| crystal | symmetry | system | functional | remark | result |
|---|---|---|---|---|---|
| sinoite (disilicon dinitride oxide) | - | Ag-for-Si substitution | r²SCAN with HSE06 band edges | less sure for a partly filled d or f shell; an unsure finite-size correction; the host's gap may be too narrow | (3-/2-) CTL above the VBM 4.55 eV; (3-/2-) CTL below the CBM 2.07 eV |
| amorphous Al2O3 with 7.2 OH/nm² | - | reaction [CH3S]* + Mo(CO)6 → [CH3S]Mo(CO)5* + CO at a full inhibitor layer of methanethiol (bound by MeSH + OH* → CH3S* + H2O; 4.5 per nm²), less one molecule per cell,, 1.11 nm² supercell | optB88-vdW//r²SCAN+rVV10 | not checked against measurements; one patch of a glass that a learned potential made; the slab has a lower form | ΔEr for forming the adsorbed products from the non-interacting reactants -0.37 eV; reaction energy between isolated reactants and isolated products -0.16 eV |
| Al5W | #182 | W vacancy | RPBE + dilute-defect thermodynamics with r²SCAN vibrations | the same calculation in r2SCAN missed its lab check on diffusion in compounds | log10 ceq (per lattice site) at 400 °C, stoichiometric composition -13.3; log10 ceq (per lattice site) at 400 °C, Al-rich by 0.2 at.% -7.6; log10 ceq (per lattice site) at 400 °C, W-rich by 0.2 at.% -20.3 |
| amorphous SiO2 with 4.1 OH/nm² | - | reaction O-[C3H9Si]* + InCp → O-In* + [C3H9Si]C5H5 (InCp = (cyclopentadienyl)indium) at a full inhibitor layer of (dimethylamino)trimethylsilane (bound by SiMe3(NMe2) + H* → SiC3H9* + C2H7N; 2.8 per nm²), less one molecule per cell,, 1.45 nm² supercell | r²SCAN+rVV10 | one patch of a glass that a learned potential made; the slab has a lower form | Si–C distance between the reacting atoms in the transition state 2.36 Å; In–O distance between the reacting atoms in the transition state 2.46 Å; Si–O distance between the reacting atoms in the transition state 2.04 Å; TS In–C distance (reacting, shortest of 5) 2.70 Å; largest of 5 reacting In–C interatomic distances at the saddle point 3.10 Å |
| H-decorated O vacancy near the interface of amorphous SiO2 on amorphous InGaZnO4 (interface model 2) | - | a-InGaZnO4 side of interface 2, d = 2.1 Å | TASK | one site in one model; the glass itself may hold the carrier; the passivant doesn't stay bonded at the defect; its depth differs with its charge; the same calculation in HSE06 missed its lab check | E(+3/+1) − EV, with EV of amorphous InGaZnO4 2.16 eV |
| reaction AlH3(N(CH3)3)* → AlH3* + N(CH3)3* on Al-terminated γ-TiAl(110) | - | - | rev-vdW-DF2 | this method puts whole depositions too far uphill | surface reaction energy ΔE, each adsorbate in its own cell 0.22 eV |
| SrPtGe3 | #107 | at the r2SCAN equilibrium geometry | HSE06 + Boltzmann transport with a constant mean free path | the same calculation in r2SCAN missed its lab check | apparent carrier conc. n_Hall at 295 K (from magnitude of avg. RH) 3.56 ×10²² cm⁻³; carrier Hall mobility normalised to a mean free path of 1 nm at 295 K 1.00 cm²/(V s) |
| the reaction OSiO* → SiO* + O* on Al-terminated RuAl(100) | - | - | optB88-vdW//rev-vdW-DF2 | the same calculation in rev-vdW-DF2 missed its lab check | intrinsic activation energy of the surface step, from the adsorbed reactant 1.39 eV |
| GeCl4 adsorbate on the clean (111) surface of rhodium | - | coverage 1.01 per nm², reacted: split into Ge (on Rh) and 4 × Cl (on Rh), 4 Ge-Cl bonds opened | r²SCAN+rVV10 | - | nonlocal dispersion component of E_ads -0.93 eV |
| clean Ru(0001) | - | reaction AlMe3 → C3H8Al* + H* (by C-H scission; AlMe3 = trimethylaluminium) at a full inhibitor layer of butanethiol (bound by BuSH → C4H9S* + ½ H2; 5.7 per nm²), less one molecule per cell,, 1.57 nm² supercell | r²SCAN+rVV10 | not checked against measurements; from a constrained structure, not a true saddle; the top may be a constrained point on the way into the layer | apparent barrier (transition state vs. separated reactants) -0.28 eV; increase in TS energy caused by the inhibitor, relative to the uninhibited surface, each at its best site 1.43 eV |
| GaN | P63mc | slip by 1/3[1-100] on (0001), in the glide set, with 10×10²⁰ free holes per cm³ | LDA on r²SCAN geometries | not checked against measurements | unstable stacking-fault energy, relaxed only along the normal 1801 mJ/m²; generalised stacking fault energy at complete slip, with relaxation restricted to the normal direction 39.9 mJ/m² |
| gas-phase reaction NbCl5 + H2O → NbCl4(OH) + HCl | - | - | ωB97M(2)//PBE0-D3(BJ) | not checked against measurements | heat of reaction at 298 K (ΔH, negative if exothermic) -3.2 kJ mol⁻¹ |
| SiClF3_ad → SiF3_ad + Cl_ad on TiSi2(021) (C49 phase, Si termination, axes b > c > a) | - | - | optB88-vdW//rev-vdW-DF2 | the same calculation in rev-vdW-DF2 missed its lab check; the saddle is mainly another motion than the bond's breaking | intrinsic activation energy of the surface step, from the adsorbed reactant 0.40 eV; ETS − E(gas-phase reactant) 0.08 eV |
| Zr on Mo's site in free-standing monolayer 2H-MoSe2 | - | - | rev-vdW-DF2 | such values missed their lab check | (0/+) CTL above the VBM -0.20 eV; (0/+) CTL below the CBM 1.69 eV; Fermi-level position of the +1/0 charge-state transition, with the vacuum level as zero -5.73 eV; (-/0) CTL above the VBM 0.51 eV; (-/0) CTL below the CBM 0.98 eV; Fermi-level position of the 0/-1 charge-state transition, with the vacuum level as zero -5.02 eV |
| LuNiSn4 | #65 | r²SCAN geometry, a < c < b setting | LAK | - | ballistic conductance per unit area across the (001) plane 0.408 ×10¹⁵ S/m²; ballistic conductance per unit area across the (100) plane 0.473 ×10¹⁵ S/m²; ballistic conductance per unit area across the (010) plane 0.192 ×10¹⁵ S/m²; ballistic conductance per unit area across the (110) plane 0.470 ×10¹⁵ S/m²; ballistic conductance per unit area across the (101) plane 0.427 ×10¹⁵ S/m²; ballistic conductance per unit area across the (011) plane 0.405 ×10¹⁵ S/m² |
| monolayer MoS2 with an adsorbed Bi_6 cluster | - | most stable cluster geometry obtained, surface reaction not included | PBEsol | the same calculation in r2SCAN+rVV10 missed its lab check | average adatom–adatom binding energy per atom of the cluster, isolated-adatom reference (positive = attractive) 2.13 eV; detachment energy of one atom to an isolated adatom 2.63 eV; E_bind per atom, free-atom reference (positive = stable) 2.46 eV; fragmentation energy into adsorbed clusters of 4 and 2 atoms 1.48 eV; fragmentation energy into adsorbed clusters of 3 and 3 atoms 2.60 eV |